First-principles data

formula & space group & case & method & volume [Å³ per atom] \\
\hline
CdAl2SeTe3 & P1 & -1.5% uniaxial strain parallel to [010] & GGA-PBEsol & 30 \\
GaAl5P5As & Cm & at 3 GPa & r²SCAN & 20 \\